Calculated properties

delafossite YCuO2 (space group R-3m), -2% biaxial strain in the (11-20) plane
functional: MACE-MPA-0 (machine-learned potential)
average volume per atom: 15.6 A^3/atom